O_i in a-InGaZnO4 (quench rate 3 K/ps), charge -2, as an oxide ion, with O bonded to Ga at 1.94 Å, Ga at 2.05 Å, In at 2.17 Å, In at 2.26 Å / DFT (r2SCAN) (remark: a learned potential made the glass) / highest harmonic LVM wavenumber of the defect in a rigid host 558 cm⁻¹ / Bader effective charge of that O -1.32 e
interstitial O in amorphous In2O3, charge -2, as an oxide ion, with O bonded to In at 2.16 Å, In at 2.18 Å, In at 2.20 Å, In at 2.27 Å / DFT (r2SCAN) (remark: a learned potential made the glass) / highest harmonic LVM wavenumber of the defect in a rigid host 524 cm⁻¹ / Bader effective charge of that O -1.31 e
amorphous indium gallium zinc oxide (In:Ga:Zn = 1:3:2 in atomic ratio) with interstitial oxygen, charge -2, as an oxide ion, with O bonded to Ga at 1.91 Å, Ga at 1.92 Å, Zn at 1.96 Å, Zn at 2.05 Å / DFT (r2SCAN) (remark: a learned potential made the glass) / highest harmonic LVM wavenumber of the defect in a rigid host 614 cm⁻¹ / Bader effective charge of that O -1.31 e
nitrogen substituting for oxygen in amorphous gallium zinc oxide with Ga:Zn = 1:2, q = -1, nitride configuration, d(N–Ga) = 1.88 Å, d(N–Zn) = 1.90, 1.93, 1.96 Å / DFT (r2SCAN) (remark: a learned potential made the glass) / highest harmonic LVM wavenumber of the defect in a rigid host 681 cm⁻¹ / Bader effective charge of that N -1.55 e